According to GGA-PBEsol, Ni diffusion along the Σ3 (111)[1-10] symmetric tilt grain boundary in fcc Al (remark: the same calculation in r2SCAN missed its lab check) has a migration barrier of the Ni_Al–V_Al complex in the [1-10] direction of 0.88 eV, a migration barrier of the Ni_Al–V_Al complex in the [11-2] direction of 0.88 eV, a nickel interstitial or interstitialcy migration barrier in the [1-10] direction of 0.62 eV and a nickel interstitial or interstitialcy migration barrier in the [11-2] direction of 0.62 eV.